CaSc2Te4 (I422)
functional: MS-B86bl
computed band-gap energy: 1.1 eV

GdSH (P4/nmm)
functional: B3PW91
computed band-gap energy: 0.8 eV

monoclinic BaCaRh2O8 (No. 5)
functional: DFT-PBEsol
computed band-gap energy: 0.0 eV

triclinic MgPb3TeS2Se (No. 1), under 0.5 GPa
functional: DFT-HSE06
computed band-gap energy: 1.0 eV